Compound, Symmetry, System, Functional, Remark, EA [eV], experiment
YNbO4, P2/c, "(001) surface, 8.0 Å film", DFT (LDA), -, 4.20, -
beta-lithium sulfate(100), #14, 8.1 Å thin film, HSE06@PBE, -, 0.90, -
WMoSeS2Te, -, free-standing 2D crystal, DFT-PBEsol, doubtful, 4.50, -
chromium tribromide, -, free-standing 2D crystal, DFT-PBEsol, -, 4.57, -
YSc2InN4(100), #119, 6.9 Å thin film, DFT-PBEsol, -, 2.89, -
beta-zirconium nitride chloride, -, "free-standing 2D crystal, layer number N = 1", DFT-r2SCAN, -, 4.75, -
HfZrSn2N4Cl4, -, free-standing 2D crystal, DFT-HSE06, -, 5.23, -
AsP, #5, "free-standing 2D crystal, 2 ML", HSEsol, -, 3.98, -
In2AlP3, Imm2, "(010) surface, 18.2 Å film", LAK, -, 3.86, -
wurtzite SiGe(10-10), #186, "film thickness: 16.9 Å, termination: H", DFT-PBEsol, -, 3.72, -
GeC, -, "neutral C vacancy in a sheet, 32-atom cell", HSE06+D3(BJ), doubtful, 3.95, -
lithium thiogallate(11-20), #156, 7.6 Å thin film, PBE0@PBE, -, 3.32, -
BiSbTe3, -, "S substituting for Te (next to 1 Bi and 2 Sb) in a sheet, 1 in 12", DFT-PBE, doubtful, 4.56, -
3R-tungsten disulfide, -, "free-standing 2D crystal, 2 ML", PBE0@PBE, doubtful, 3.31, -
rutile (titanium dioxide), -, "(100)-oriented surface, 4.6 Å thin film", DFT-PBEsol, -, 4.68, "TiO2 (rutile, P42/mnm): electron affinity = 4 eV (single crystal, vacuum-reduced n-type, derived using Au work function 4.9 eV, Au Schottky barrier height)"
SnSi3C4(11-20), #160, 8.1 Å thin film, HSEsol, "doubtful: the step to a band edge, which was taken from another method's bands, may not hold here", 4.74, -